Simulation summary

r²SCAN predicts that hexagonal GaZrCo₂ (space group P6₃/mmc, no. 194) has a mean net atomic charge of Co from Bader analysis of -0.71 e, a mean net atomic charge of Zr from Bader analysis of 1.55 e and a mean net atomic charge of Ga from Bader analysis of -0.13 e.